Q: What does PET-MAD-S 1.6 (machine-learned potential) give for a 2D slab of TlGaS2 (in-plane εxx = εyy = +1%)?
A: The softest optical mode frequency at q = 0 (negative if unstable) is 46.90 1/cm.

Q: What does DFT-PBE give for Ga3AlP4 (space group R3m) (ε_biax = -1.2% in the (0001) plane)?
A: The V/N is 20 Å3/atom.

Task: estimate the PET-MAD-S 1.6 (machine-learned potential) result for Li4CuAsF3 (space group P6/mmm) (applied [0001]–[11-20] shear of +3.6%).
Answer: energy difference ΔE with respect to the unstrained lattice 0.404 meV per atom and tangential stress 0.283 GPa

Q: What does DFT-PBEsol give for La8S (space group P-62m)?
A: The E_form is -0.4 eV per atom.